Simulation summary

GGA-PBEsol gives vacancy-assisted diffusion of substitutional Ta on Rh sites in fcc rhodium (path: the lowest for long-range travel) (remark: a rival form or path lies close; this method missed its lab check) an activation volume for migration (positive when the barrier increases with pressure) of 2.8 Å³, a strain derivative of the migration barrier for biaxial strain in the (111) plane (tensile positive), minimum over orientations of -98 meV/%, a maximum ∂Em/∂ε_biax over orientations, (111) plane, tensile strain positive of -55 meV/%, a smallest signed change in migration barrier per unit tensile strain over all orientations, uniaxial stress along [100] of -141 meV/% and a largest (most positive) strain coefficient of the migration energy among orientations, under uniaxial tension along [100] of 54 meV/%.

r²SCAN+rVV10 predicts that the band of the Si-O stretch of OH bonded to Si (mixed with the motion of the slab's own bonds; the lower in wavenumber of 2 such; one mode per cell) at the reacting site before the step O-SiHCl2* + H2O → O-SiHCl(OH)* + HCl (earlier: SiHCl3 binds at O-H and loses Cl as HCl) on amorphous SiO2 with 4.1 OH per nm² (1.5 nm² cell) (remark: not checked against measurements; one small patch, and a learned potential made the glass) has an IR intensity per cell with the field normal to the surface of 20 km/mol.

r²SCAN gives a struck C lattice atom in SiC (silicon carbide) in F-43m (PKA bonded to 4 Si, 184-atom supercell, T = 0 K, recoil about 3° off [-1-1-1] and 3° from the direction to a bonded neighbor, impact parameter 0.1 Å with the Si atom 1.9 Å ahead, single trajectory at a PKA energy of 46.9 eV) (remark: not checked against measurements) an excess potential energy ΔE_pot over the pristine lattice at the trajectory's highest-energy snapshot of 38.17 eV.

r²SCAN gives Si on the Ga site paired with Si on the Ga site in InGaZnO₄ (IGZO) in P2/m (Ga and Zn ordered in rows, charge +2, Ci but nearly C2h symmetry, atom: one of the defect's two Si, with 4 O as neighbours) a single-atom spring constant k_max along the stiffest direction with all other atoms clamped of 46.1 eV/Å², an intermediate principal value of the onsite force-constant tensor Φii (all other atoms clamped) of 41.3 eV/Å² and an on-site force constant along the softest direction (all other atoms fixed) of 33.9 eV/Å².

TASK predicts that L12 Al₃Lu in Pm-3m (remark: not checked against measurements) has a specific Sharvin conductance, (001) plane of 0.555 ×10¹⁵ S/m², a specific Sharvin conductance, (110) plane of 0.548 ×10¹⁵ S/m², a specific Sharvin conductance, (111) plane of 0.521 ×10¹⁵ S/m² and a ballistic conductance per area, mean over all planes of 0.545 ×10¹⁵ S/m².

HSE predicts that interstitial H near the interface of amorphous Al2O3 on β-Ga2O3(-201) (1.2 Å into the amorphous Al2O3 from interface 2, bonded to 1 O at charge +1, bonded to 1 Ga at charge -1) (remark: one site in one model) has a net spin magnetic moment in charge state +1 of 0.00 Bohr magnetons, a closest-neighbor bond length of the H atom, to O, charge state +1 of 0.970 Å and a partial charge of the hydrogen atom from intrinsic atomic orbitals, charge state +1 of 0.41 e.

HSE06 (relaxed in HSE06) + transition-state theory with r²SCAN prefactors predicts that H interstitial in 4:1:1 (In:Ga:Sn) amorphous In-Ga-Sn oxide (155-atom supercell, sample 1) (remark: a learned potential made the glass; the activation energy is too high, to judge by measurements) has a base-10 logarithm of the defect diffusivity in cm²/s at 100 °C in the +1 charge state of -19.5, a base-10 logarithm of the defect diffusivity in cm²/s at 200 °C in the +1 charge state of -15.8, a base-10 logarithm of the defect diffusivity in cm²/s at 300 °C in the +1 charge state of -13.4 and a base-10 logarithm of the defect diffusivity in cm²/s at 400 °C in the +1 charge state of -11.7.

scalar-relativistic r²SCAN predicts that a pair of neutral Mg and Rb atoms in vacuum (most stable electronic state found, E = 0 for the dissociated atoms) (remark: not checked against measurements) has a pair interaction energy at an interatomic distance of 0.2 Å of 8466.1 eV, a pair interaction energy at an interatomic distance of 0.25 Å of 5298.9 eV, a pair interaction energy at an interatomic distance of 0.3 Å of 3462.8 eV, a pair interaction energy at an interatomic distance of 0.35 Å of 2360.8 eV, a pair interaction energy at an interatomic distance of 0.4 Å of 1678.2 eV and a pair interaction energy at an interatomic distance of 0.45 Å of 1237.6 eV.

unimolecular rate theory on CCSD(T)//PBE0-D3(BJ) predicts that gaseous WOF4 (10 Pa in 100 Pa of N2) (remark: the same calculation in ωB97M-V missed its lab check on main-group rates) has a log10(k_max / s⁻¹) for total one-step unimolecular decomposition at 100 °C, with k_max an upper bound of -56.7, a log10(k_max / s⁻¹) for total one-step unimolecular decomposition at 200 °C, with k_max an upper bound of -40.8, a log10(k_max / s⁻¹) for total one-step unimolecular decomposition at 300 °C, with k_max an upper bound of -30.5 and a log10(k_max / s⁻¹) for total one-step unimolecular decomposition at 400 °C, with k_max an upper bound of -23.3.

r²SCAN predicts that H interstitial in amorphous In-Zn-O (In:Zn = 5:1) (in charge state +1, bonded as H–O(In)3 with O–In distances 2.22, 2.26, 2.27 Å, next O 1.64 Å from H) (remark: a learned potential made the glass; this method's wavenumbers just missed their lab check) has an ω(O-H), harmonic stretch of 2972 cm⁻¹, a bond length d(O-H) of 1.002 Å and a QB(H) of 0.61 e.

r²SCAN molecular dynamics gives one impact of a neutral 14.3 eV Xe atom on clean (111)-oriented platinum surface (projectile launched 45° from the normal, aimed to miss one top-layer platinum atom by 1.37 Å and another by 0.74 Å, 0 K substrate, depths taken from the highest host atom, negative above it) (remark: one trajectory, not a mean) a projectile depth in the 1.3 fs snapshot of -4.37 Å, a projectile depth in the 16.5 fs snapshot of -3.87 Å, a projectile depth in the 30.6 fs snapshot of -3.41 Å, a projectile depth in the 44.8 fs snapshot of -2.95 Å, a projectile depth in the 59 fs snapshot of -2.49 Å and a projectile depth in the 73.7 fs snapshot of -2.06 Å.

one-shot HSE06 on r²SCAN+rVV10 orbitals and geometries predicts that an unsupported 6-cation-layer (001) slab cleaved from ferroelectric o-Hf₀.₅Zr₀.₅O₂ (Pca21) (polar axis c, Hf and Zr in alternate planes, at +1.5% biaxial strain, with 1 × (OH⁻ added on the positive face and H⁺ added on the negative face) per 27 Å² cell) (remark: not checked against measurements; sensitive to the arrangement of H; the k-mesh can miss a band edge) has an electron affinity E_vac − EC (bulk EC, surface with positive bound polarization charge) of 1.84 eV and an electron affinity χ of the negatively poled surface, referenced to the bulk conduction band minimum of 1.49 eV.

ωB97M-V/SMD//B3LYP-D4 predicts that the aqueous oxidation of the Si-C bond of Si(OH)3-CH2SiH3 (a cluster model of SiC or SiCO) by HO2⁻ (3 further explicit waters, etchant at 1 mol/L, multistep oxidation) (remark: this method missed its lab check; probably too high, as this functional overestimates saddles with a long O-O bond) has a gas-phase electronic contribution to ΔG‡ at 25 °C of 108.2 kJ mol⁻¹, a solvation part of ΔG_act (continuum model, T = 25 °C) of 13.3 kJ mol⁻¹, a contribution of the zero-point energy change to the free energy of activation at 25 °C of -2.5 kJ mol⁻¹, a thermal enthalpy contribution to the Gibbs free energy of activation at 25 °C of -3.0 kJ mol⁻¹ and an entropic contribution (−TΔS‡) to the Gibbs free energy of activation at 25 °C of 9.3 kJ mol⁻¹.

GGA-PBEsol predicts that an O vacancy in a stack of orthorhombic Hf0.5Zr0.5O2 between TiN(111) electrodes (1.4 Å from the terminating plane of the electrode at interface 2, local bonding 2 Hf + 3 Ti, density per area 6.3×10¹³ cm⁻²) (remark: one site in one model; the oxide holds a little charge at the Fermi level; only its sign was checked against measurements) has a ΔΦB,n (> 0 when the effective work function increases) of 0.02 eV.

GGA-PBEsol predicts that interfacial Ni in the Mo(110)/Si₃N₄(0001) coincidence interface (beta polymorph of Si₃N₄) (areal solute density 1/1.05 nm⁻², commensurate 15:2 surface cells, θ = 19.5°, ε(Si₃N₄) = 3.6%, 1.5%) (remark: not checked against measurements; an idealized interface, with no sites tried inside the Si3N4) has an E_seg at the most favorable segregation site, relative to a substitutional site in bulk Mo (negative if bound) of -1.64 eV.

r²SCAN+rVV10 gives P42/nmc-phase Hf₀.₅Zr₀.₅O₂ whose cation sites are 6.25% Sb and whose O sites are 1.56% vacant, the vacancies compensating the dopant (fully relaxed, single Hf₁₅Zr₁₅Sb₂O₆₃ SQS) (remark: the tetragonal cell is distorted, and is tetragonal only on average) a V/N_cation of 33.76 Å³.

RPBE//rev-vdW-DF2 predicts that the surface reaction SiCl₃CH₂CHCH₂(a) → CH₂CHCH₂(a) + SiCl₃(a) on Si-terminated MnP-structured RhSi(011) (axes b < a < c) (remark: the reactant is unbound in this method, so this means little) has an activation energy from the adsorbed reactant of 1.41 eV.

r²SCAN+rVV10 gives the reaction Si-C + H2O → Si-OH + H-C of one molecule with one Si-C bond in hybrid organosilica glass (SiCOH) with CH₂ substituted for one in four bridging oxygens (simulation cell Si₃₂C₁₆O₄₈H₃₂) (pre-reactive complex, one typical scissile bond (1.86 Å), attack at Si bearing 2 O and 2 C, leaving-group C attached to 2 H and 2 Si at 108°, 110° and 118° to the scissile bond) (remark: the glass is a bond-switching model) a leaving-group distance d(Si–C_lg) at the attacked Si of 1.85 Å, a d(Si–O) between the attacked atom and the O from the molecule of 3.42 Å, a distance of the transferred hydrogen atom from the molecule's oxygen atom of 0.97 Å and a d(C_leaving–H_transferred) of 3.03 Å.

CCSD(T)//ωB97X-D3(BJ) predicts that dissociative electron attachment to gas-phase TaH₂Cl yielding TaHCl⁻ + H (remark: not checked against measurements; a ground state's spin is unsure) has a thermodynamic energy threshold E_thr at 0 K of 1.76 eV.

RPBE//rev-vdW-DF2 gives HCl* → Cl* + H* on Al-terminated θ-CuAl₂(001) (remark: not checked against measurements) a reaction energy at infinite separation of the adsorbed species of -1.35 eV.

rev-vdW-DF2 gives Br atom adsorbed on the Si-terminated Mo₃Si(110) surface a change in zero-point energy upon adsorption of 0.02 eV, a q_ads (Bader) of -0.53 e, a ΔΦ_ads at an area of 1.35 nm² per adsorbate of 0.14 eV and a highest harmonic wavenumber of the adsorbate of 143 cm⁻¹.

r²SCAN+rVV10 gives a single chlorine adatom on a bare AlN(10-10) surface (remark: this method missed its lab check on barriers) an Ed (hopping, second easiest direction) of 1.741 eV.

scalar-relativistic r²SCAN predicts that a pair of neutral Sc and Zn atoms in vacuum (different orbitals for different spins, lowest state found) has a net number of unpaired spins at a separation of 1.8 Å of 3, a net number of unpaired spins at a separation of 2 Å of 3, a net number of unpaired spins at a separation of 2.2 Å of 3, a net number of unpaired spins at a separation of 2.4 Å of 3 and a net number of unpaired spins at a separation of 2.6 Å of 3.

DD-r²SCAN gives B on Si's site next to N on Si's site in diamond cubic Si in Fd-3m (in its lowest form at each charge) an E(0/-1) - E_VBM of 0.86 eV, a dε(0/-1)/dP, referenced to the VBM of -11 meV/GPa and a pressure coefficient of the (0/-1) transition level relative to the conduction band, as depth below the CBM of -6 meV/GPa.